First-principles data

At the HSE06 level, VIn2O5 (Cmcm) shows a max. atomic spin moment ms of 0.851 Bohr magnetons.

According to PET-MAD-S 1.6 (machine-learned potential), neutral interstitial N in NbZrCN (P3m1) (36-atom cell, from the pure elements) has a ΔEf of 2.9 eV.

According to HSE06, a (10-10) slab of Al6Zn2Rh (P-62m) (18.4 Å film) has a computed bandgap of 0.0 eV.

At the HSE06 level, a (010) slab of Bi2AgS3F (P21/m) (5.9 Å film) shows a computed bandgap of 1.6 eV.

At the PBEsol level, a (010) slab of MoYN3 (P21/m) (3.6 Å film) shows an E_vac − E_CBM of 2.9 eV.

At the HSE12s level, a Pt substitutional on Rh (4-fold site) in Al4CuRh3La2 (P-4m2) (1 in 12) shows a density of electronic states g(E) within roughly 0.4 eV on either side of the Fermi level of 0.606 states/eV per atom.

At the r2SCAN level, a neutral vacancy on the Al sublattice in AlIrSc2 (Fm-3m) (32-atom cell, from the pure elements) shows a ΔEf of 0.6 eV.

According to r²SCAN+SOC, a neutral Cu interstitial in YLa5Sb6 (C2/m) (36-atom cell, from the pure elements) (remark: doubtful: it includes the strain energy of another functional's geometry) has a ΔEf of 0.2 eV.

According to HSE06, a Bi substitutional on Sb in GaInAsSb (P2221) (1 in 8) (remark: doubtful: it includes the strain energy of another functional's geometry) has a substitutional energy of 0.5 eV.

According to PBEsol, MnP-type VS has a density of electronic states g(E) within roughly 0.2 eV on either side of the Fermi level of 0.902 states/eV per atom.

At the r2SCAN level, Zr2Si (P31m) shows an a-axis length of 7.377 Å and a c-axis length of 3.787 Å.

According to PBEsol, a (010) slab of ZnCd4S4Te (Imm2) (8.3 Å film) has a surface energy of 0.4 J/m2.

According to evGW0@r²SCAN, BiLaO2IBr (Imm2) has a computed bandgap of 3.4 eV.

According to rev-vdW-DF2+U, EuBrI (Pnma) has a max. atomic spin moment ms of 6.754 Bohr magnetons.

According to PET-OMAD-S (machine-learned potential), Hg2Mg2SeS3 (Pm) has a bulk modulus of 54 GPa.

According to r2SCAN, a (110) slab of TcCs2Br6 (Fm-3m) (14.8 Å film) has a work function of 5.5 eV.

According to PET-OMAD-S (machine-learned potential), a neutral vacancy on the Mo sublattice in Ru3MoV2 (P4/mmm) (24-atom cell, from the pure elements) has a ΔEf of 2.2 eV.

At the MACE-MPA-0 (machine-learned potential) level, ordered HgS0.5Se0.5 (I-42d) shows an average volume per atom of 29 Å³/atom.

According to HSE06, Nb substituting for Ti in HfTiZn2 (P4/mmm) (1 in 8) has a computed energy gap between occupied and unoccupied states of 0.000 eV.

According to HSE06, a Co substitutional on Ge in Ti5Ge3 (P63/mcm) (1 in 12) has a density of electronic states g(E) within roughly 0.4 eV on either side of the Fermi level of 0.477 states/eV per atom.

At the r2SCAN level, a (11-20) slab of rhombohedral KO3I (6.2 Å film) shows a computed bandgap of 3.9 eV. In experiments on bulk KO3I (P1), the optical gap is 4.02 eV (single crystal, 298 K, optical absorption edge).

At the OFR2 level, BiSnBa2O6 (Fm-3m) shows a computed bandgap of 0.0 eV.

At the HSE06 level, the (111) surface of Ca6Mg2O (Fm-3m) (17.5 Å film) shows a work function of 3.4 eV.

According to HSE06, a nanosheet of MnAs2F12 has a computed largest eigenvalue gap in the neighborhood of the Fermi level of 4.817 eV, a computed energy gap between occupied and unoccupied states of 4.817 eV and a max. atomic spin moment ms of 4.467 Bohr magnetons.